Q: What does r²SCAN give for a Cuᵢ center in monoclinic dysprosium oxide (remark: 4f moments left out)?
A: The single-atom copper binding energy in the host is -4.25 eV, the relaxation volume of one Cu interstitial is 10.7 Å³ and the change in the cell's net magnetic moment due to a single copper interstitial is 1 Bohr magnetons.